DFT results

| Crystal | Space group | Case | Theory | Result |
|---|---|---|---|---|
| MoNiAl₂ | Fm3̄m, cubic | (001) biaxial strain, ε∥ = +3%, ε⊥ = 0 | r²SCAN | ab-plane ρ × λ 7.465 10⁻¹⁶ Ω m²; (ρλ)_c 7.437 10⁻¹⁶ Ω m²; average in-plane stress (σxx + σyy)/2 (tensile > 0) 9.645 GPa |
| HfIn₂ | P4/mmm, tetragonal | - | r²SCAN+D3(BJ) | ab-plane ρ × λ 10.21 10⁻¹⁶ Ω m²; (ρλ)_c 14.87 10⁻¹⁶ Ω m² |
| fcc Au | - | uniaxial [111] strain of +0.75% | r²SCAN | ab-plane ρ × λ 8.451 10⁻¹⁶ Ω m²; (ρλ)_c 8.525 10⁻¹⁶ Ω m² |
| Zr2Nb2Cu | I4/mmm | - | GGA-PBEsol | ab-plane ρ × λ 7.546 10⁻¹⁶ Ω m²; (ρλ)_c 15.88 10⁻¹⁶ Ω m²; Poisson's ratio (Hill) 0.367; vL (polycrystal) 4.865 km s⁻¹; speed of sound (shear waves, polycrystal) 2.232 km s⁻¹; Debye temperature ΘD from the average sound velocity 285.2 K |
| RhZn₂In | I4̄m2, tetragonal | - | r²SCAN | ab-plane ρ × λ 12.09 10⁻¹⁶ Ω m²; (ρλ)_c 19.22 10⁻¹⁶ Ω m² |
| NiZnGe | P4/nmm, tetragonal | - | GGA-PBEsol | ab-plane ρ × λ 8.350 10⁻¹⁶ Ω m²; (ρλ)_c 9.262 10⁻¹⁶ Ω m²; Poisson's ratio (Hill) 0.345; vL (polycrystal) 4.737 km s⁻¹; speed of sound (shear waves, polycrystal) 2.303 km s⁻¹; Debye temperature ΘD from the average sound velocity 320.7 K |
| ZrAl₂Ga | P4/mmm, tetragonal | fixed ZrZn₂Ga cell | GGA-PBEsol | ab-plane ρ × λ 9.740 10⁻¹⁶ Ω m²; (ρλ)_c 8.196 10⁻¹⁶ Ω m² |
| YPdAuAg | I4̄m2, tetragonal | - | GAM | ab-plane ρ × λ 12.99 10⁻¹⁶ Ω m²; (ρλ)_c 17.70 10⁻¹⁶ Ω m² |
| CaLa | P3̄m1, trigonal | - | r²SCAN | ab-plane ρ × λ 16.34 10⁻¹⁶ Ω m²; (ρλ)_c 17.30 10⁻¹⁶ Ω m² |
| β-Sn | I4₁/amd, tetragonal | - | r²SCAN | ab-plane ρ × λ 8.280 10⁻¹⁶ Ω m²; (ρλ)_c 9.626 10⁻¹⁶ Ω m² |
| TaNb₂Pd₃ | P4/mmm, tetragonal | - | GGA-PBEsol | ab-plane ρ × λ 6.719 10⁻¹⁶ Ω m²; (ρλ)_c 7.571 10⁻¹⁶ Ω m²; Poisson's ratio (Hill) 0.320; vL (polycrystal) 5.297 km s⁻¹; speed of sound (shear waves, polycrystal) 2.725 km s⁻¹; Debye temperature ΘD from the average sound velocity 362.4 K |
| MoAs | P6̄m2, hexagonal | - | r²SCAN | ab-plane ρ × λ 14.31 10⁻¹⁶ Ω m²; (ρλ)_c 10.63 10⁻¹⁶ Ω m² |
| La2AuSb | P4/mmm | - | r²SCAN | ab-plane ρ × λ 19.27 10⁻¹⁶ Ω m²; (ρλ)_c 17.63 10⁻¹⁶ Ω m² |
| Ag | Fm-3m | +1.6% uniaxial strain along [111] | v2-sregTM | ab-plane ρ × λ 8.565 10⁻¹⁶ Ω m²; (ρλ)_c 8.703 10⁻¹⁶ Ω m² |
| ScW | P4/nmm, tetragonal | fixed TiW cell | r²SCAN | ab-plane ρ × λ 8.894 10⁻¹⁶ Ω m²; (ρλ)_c 16.95 10⁻¹⁶ Ω m² |
| PdSn | P6₃/mmc, hexagonal | fixed AuSn cell | GGA-PBEsol | ab-plane ρ × λ 7.930 10⁻¹⁶ Ω m²; (ρλ)_c 17.37 10⁻¹⁶ Ω m² |
| RuPt₃ | P4/mmm, tetragonal | - | GGA-PBEsol | ab-plane ρ × λ 4.578 10⁻¹⁶ Ω m²; (ρλ)_c 7.667 10⁻¹⁶ Ω m² |
| CaLa₂Ru | P4/mmm, tetragonal | - | GGA-PBEsol | ab-plane ρ × λ 16.48 10⁻¹⁶ Ω m²; (ρλ)_c 27.61 10⁻¹⁶ Ω m²; Poisson's ratio (Hill) 0.411; vL (polycrystal) 2.762 km s⁻¹; speed of sound (shear waves, polycrystal) 1.076 km s⁻¹; Debye temperature ΘD from the average sound velocity 116.1 K |
| body-centered cubic Nb | - | [001] axis strained by +1.5%, remaining dimensions unchanged | GGA-PBEsol | ab-plane ρ × λ 3.856 10⁻¹⁶ Ω m²; (ρλ)_c 3.925 10⁻¹⁶ Ω m²; energy relative to the unstrained structure 3.367 meV atom⁻¹; axial stress under uniaxial loading (tensile positive) 3.816 GPa |
| In₂SbTe | P4/mmm, tetragonal | - | r²SCAN | ab-plane ρ × λ 16.26 10⁻¹⁶ Ω m²; (ρλ)_c 18.15 10⁻¹⁶ Ω m² |
| Mo₂CuAl | P4/mmm, tetragonal | - | r²SCAN | ab-plane ρ × λ 8.293 10⁻¹⁶ Ω m²; (ρλ)_c 13.29 10⁻¹⁶ Ω m² |
| VRuGa | I4mm, tetragonal | - | r²SCAN+rVV10 | ab-plane ρ × λ 15.32 10⁻¹⁶ Ω m²; (ρλ)_c 20.92 10⁻¹⁶ Ω m² |
| TiCu₂Ir | P4mm, tetragonal | fixed TiCu₂Al cell | r²SCAN | ab-plane ρ × λ 11.13 10⁻¹⁶ Ω m²; (ρλ)_c 10.20 10⁻¹⁶ Ω m² |
| BaAlCu₂ | R3m, rhombohedral | - | r²SCAN | ab-plane ρ × λ 10.38 10⁻¹⁶ Ω m²; (ρλ)_c 39.59 10⁻¹⁶ Ω m² |
| ZnZr₂Ti | P4/mmm, tetragonal | - | r²SCAN | ab-plane ρ × λ 9.038 10⁻¹⁶ Ω m²; (ρλ)_c 12.75 10⁻¹⁶ Ω m² |
| Ru₂GaP | P4/mmm, tetragonal | fixed Ru₂AlP cell | GGA-PBEsol | ab-plane ρ × λ 10.79 10⁻¹⁶ Ω m²; (ρλ)_c 16.41 10⁻¹⁶ Ω m² |
| ZrTaAg | P4/nmm, tetragonal | - | GGA-PBEsol | ab-plane ρ × λ 8.275 10⁻¹⁶ Ω m²; (ρλ)_c 14.85 10⁻¹⁶ Ω m²; Poisson's ratio (Hill) 0.337; vL (polycrystal) 4.355 km s⁻¹; speed of sound (shear waves, polycrystal) 2.161 km s⁻¹; Debye temperature ΘD from the average sound velocity 272.3 K |
| Ta₃W₂Ti | P3m1, trigonal | - | GGA-PBEsol | ab-plane ρ × λ 7.269 10⁻¹⁶ Ω m²; (ρλ)_c 8.272 10⁻¹⁶ Ω m²; Poisson's ratio (Hill) 0.341; vL (polycrystal) 4.564 km s⁻¹; speed of sound (shear waves, polycrystal) 2.241 km s⁻¹; Debye temperature ΘD from the average sound velocity 293.7 K |
| TiIn | P4/mmm, tetragonal | fixed TiAl cell | r²SCAN | ab-plane ρ × λ 9.618 10⁻¹⁶ Ω m²; (ρλ)_c 14.73 10⁻¹⁶ Ω m² |
| WO₂ | Fm3̄m, cubic | (001) biaxial strain, ε = +0.5% | GGA-PBEsol | ab-plane ρ × λ 5.937 10⁻¹⁶ Ω m²; (ρλ)_c 5.376 10⁻¹⁶ Ω m²; energy relative to the unstrained structure 0.148 meV atom⁻¹; average in-plane stress (σxx + σyy)/2 (tensile > 0) 0.654 GPa |
| RhNiSi₄ | R3̄m, rhombohedral | - | GGA-PBEsol | ab-plane ρ × λ 16.62 10⁻¹⁶ Ω m²; (ρλ)_c 19.92 10⁻¹⁶ Ω m²; Poisson's ratio (Hill) 0.373; vL (polycrystal) 6.535 km s⁻¹; speed of sound (shear waves, polycrystal) 2.943 km s⁻¹; Debye temperature ΘD from the average sound velocity 410.4 K |
| CaPtAuIn | R3m, rhombohedral | fixed SrPtAuIn cell | r²SCAN | ab-plane ρ × λ 10.15 10⁻¹⁶ Ω m²; (ρλ)_c 28.85 10⁻¹⁶ Ω m² |